Computed values

crystal	system	method	Bader charge of the reacting H atom at the transition state [e]	Bader charge of the reacting Hf atom at the transition state [e]
NH2/H-terminated GaN(10-10), with one NH2 per surface Ga and one H per surface N	reaction N-H* + Hf(NMe2)4 → N-Hf(NMe2)3* + HNMe2 (first ligand exchange), in-plane supercell area 0.99 nm²	r²SCAN+rVV10	0.46	2.52
hydroxylated monoclinic HfO2(-111), with 2.3 terminal OH and 2.3 bridging OH per nm²	reaction O-H* + Hf(OiPr)4 → O-Hf(OiPr)3* + iPrOH (first ligand exchange), 1.31 nm² cell	r²SCAN+rVV10	0.64	2.71